rev-vdW-DF2 gives SiHF on the Mo/Si-terminated (110) surface of tetragonal MoSi₂ (remark: this method missed its lab check) a ΔEf (vs. HF(g), SiH₄(g), H₂(g)) of -2.08 eV.
ωB97M(2)//PBE0-D3(BJ) predicts that the gas-phase reaction WO2HCl → WO2 + HCl (remark: not checked against measurements) has a 298 K reaction enthalpy of 372.3 kJ mol⁻¹.
HSE06 gives oxygen vacancy near the a-SiO₂/a-InGaZnO₄ interface (model 2) (site in the amorphous SiO₂ film, 0.4 Å off interface 1, bonds to 2 indium and 1 silicon) (remark: one site in one model) a net magnetic moment (spin only) in charge state +1 of 1 μ_B, a shortest Si-In internuclear distance across the vacancy with the defect in charge state +1 of 3.15 angstrom and a largest atomic Hirshfeld spin population, on Si, charge state +1 of 0.40 μ_B.
ωB97M-V//r2SCAN+rVV10 with a CCSD(T) cluster correction gives the reaction NH2(g) + H* → NH3(g) (abstraction by a radical) at a surface Si atom at a step's edge on H-passivated 4H-SiC(0001̄) surface with bilayer steps (in-plane supercell area 2.62 nm²) (remark: r2SCAN+rVV10 missed its lab check on barriers; no saddle was found) an overall reaction barrier, maximum energy rise from any state to a subsequent state, including product desorption of 0.24 eV.